DFT results

Crystal	Space group	System	Theory	Remark	γ_surf [J/m²]
Cu3Ge (311) surface	No. 221	4.4 Å film	LDA	doubtful: it includes the strain energy of another functional's geometry	1.33
MgO4Os (010) surface	No. 65	6.5 Å film	HSE06	doubtful: it includes the strain energy of another functional's geometry	0.68
Ir2PdGa3	P4/mmm	(110) surface, 4.1 Å film	r²SCAN+D3(BJ)+SOC	-	2.00
Pb4SnSeTe4	R-3m	(11-20) surface, 4.5 Å film	SOGGA	doubtful: it includes the strain energy of another functional's geometry	0.28